According to r2SCAN+rVV10, Ba3AsAt2 in C2/m has a density of electronic states at εF of 0.48 per eV per atom.

At the DFT-r2SCAN level, Zr2Ag in Cmcm shows a density of electronic states at εF of 1.05 per eV per atom.

According to DFT-r2SCAN, Sc6Ru5Sn in Immm has a density of electronic states at εF of 0.31 per eV per atom.

At the DFT-r2SCAN level, PdPt6Sn in P4/mmm shows a density of electronic states at εF of 1.03 per eV per atom.

According to r2SCAN+rVV10, CrTi3S8 in R-3m has a density of electronic states at εF of 0.32 per eV per atom.

At the r2SCAN+rVV10 level, Y3CoBi in P21/m shows a density of electronic states at εF of 0.72 per eV per atom.

At the DFT-r2SCAN level, TiMnRhPt in F-43m shows a density of electronic states at εF of 0.71 per eV per atom.

At the DFT-r2SCAN level, Y6NiRu in Pmc21 shows a density of electronic states at εF of 1.12 per eV per atom.

According to DFT-r2SCAN, ZrNiGa2 in Cmcm has a density of electronic states at εF of 0.48 per eV per atom.

According to DFT-r2SCAN, Sc2MgGaC in P4/mmm has a density of electronic states at εF of 0.53 per eV per atom.

At the DFT-r2SCAN level, Mg2PdPt in I4/mmm shows a density of electronic states at εF of 0.23 per eV per atom.

According to DFT-r2SCAN, Ca3Ni2P3 in Cmcm has a density of electronic states at εF of 0.45 per eV per atom.